At the HSE06+D3(BJ) level, TaSe2 (space group R-3m) shows a density of states within about 0.2 eV of the Fermi level of 0.394 states/eV per atom.
According to PBEsol+DMFT, HfCo2P2 (space group I4/mmm) has a largest lasting moment of a d shell in the paramagnet of 0.238 μB, a largest instantaneous moment of a d shell of 1.333 μB and a mass enhancement of the quasiparticles of 1.425.